With r2SCAN+rVV10, we obtain for Cs adatom on free-standing DV-graphene with 4 rim C atoms exchanged for N (at the relaxed adatom position) (remark: the spin state depends on the k-mesh) a μ_Cs (Hirshfeld) of 0.01 μ_B and a total magnetic moment of 0.99 μ_B.